Calculated properties

compound, symmetry, system, method, result, measured
rock-salt TaC, -, -, r2SCAN meta-GGA, compression modulus 335 GPa, bulk modulus 330 GPa
In2Ga3Al3N8, "Pm, monoclinic", Pm order with 67% unlike pairs, PET-OMat-S (machine-learned potential), V/N 12.3 Å³ per atom, -
InAlO3, "P6_3/mmc, hexagonal", "+1.5% biaxial strain in the (0001) plane, other dimensions held", LAK, electron band mass 0.29 m_0, -
ScInO3, "R32, rhombohedral", -, SevenNet-0 (machine-learned potential), V/N 12.7 Å³ per atom, -